Simulation summary

1. SnSi5 (R32), on the lattice of GeSi5: PET-OMat-S (machine-learned potential) bulk modulus 97 GPa
2. WPd2Ni2 (C2/m): MACE-MPA-0 (machine-learned potential) bulk modulus 212 GPa
3. Cu2InAlSe4 (Ama2): PET-OMat-S (machine-learned potential) bulk modulus 56 GPa
4. InGaMgO4 (R3m): PBEsol+D3 bulk modulus 154 GPa
5. BiBr3 (R-3): r²SCAN+D3(BJ) bulk modulus 11 GPa
6. PtGe (P6_3/mmc): PET-OMat-S (machine-learned potential) bulk modulus 127 GPa
7. AgLi2IrH6 (P-3m1): SG4 bulk modulus 36 GPa
8. Mn3MoO6 (R-3): MACE-MPA-0 (machine-learned potential) bulk modulus 131 GPa
9. InSiGe2C3N (Pm): HISS+SOC bulk modulus 204 GPa
10. Ti5In2N3 (R-3m): PET-OMat-S (machine-learned potential) bulk modulus 145 GPa
11. YNiSi (I4_1md): SevenNet-0 (machine-learned potential) bulk modulus 100 GPa
12. Zr4CoNi (I422): r²SCAN bulk modulus 122 GPa
13. Ti3FeO6 (Cmc2_1): PET-OMat-S (machine-learned potential) bulk modulus 164 GPa
14. Hf4Pt3Pd (Pm): r²SCAN bulk modulus 182 GPa
15. Hf4Ni3 (P6/mmm), on the lattice of Ta4Ni3: MACE-MPA-0 (machine-learned potential) bulk modulus 224 GPa
16. CrPt4AuP (P4/mmm), on the lattice of CrPt4CoP: PET-OMat-S (machine-learned potential) bulk modulus 327 GPa